DFT results

With r2SCAN with HSE06 band edges, we obtain for Mn on Al's site in MgAl2O4 spinel (Fd-3m) (remark: such peaks were too low in GaN; this method missed its lab check on levels) an E_em (radiative e⁻ capture, initial charge +1) of 2.35 eV.

Calculations on the aqueous reaction H2O + Ga(OH)2(NHGaCl2(H2O))(H2O) → Ga(OH)2(NH2)(H2O) + GaCl2(OH)(H2O) (undissociated molecules at 1 mol/L in pure water, no explicit solvent) with LC-ωPBE-D3(BJ)/SMD//B3LYP-D4 (remark: checked against only a few measurements) yield a free energy of reaction ΔG_r (T = 25 °C) of 2.7 kJ mol⁻¹.

Calculations on a B-on-Ga substitution complexed with a Mn-on-Ga substitution (BGa–MnGa) in gallium mononitride (GaN) (charge +1, C1 symmetry, local vibrational mode: the 8th highest of 10, in a phonon gap) with r2SCAN (remark: its lab check passed, but had no case like this) yield an ω_harm of 469 cm^-1 and a mode wavenumber in the harmonic approximation (defect B as B-10 rather than B-11) of 473 cm^-1.

With rev-vdW-DF2, we obtain for the band of the Si-O stretch of OH bonded to Si and Zn (one mode per cell) at the reacting site after the step Zn-O-H* + Hf(NMe2)4 → Zn-O-Hf(NMe2)3* + HNMe2 (earlier: ZnMe2 binds at O-H and loses Me as CH4, then H2O replaces the grafted group's Me with OH, releasing CH4) on hydroxylated α-cristobalite SiO2(101) (single silanols, 4.9 OH/nm²) (A_cell = 1.6 nm²) (remark: the product may have lower forms) a mean length of the bonds involved in the stretch of 1.678 Å.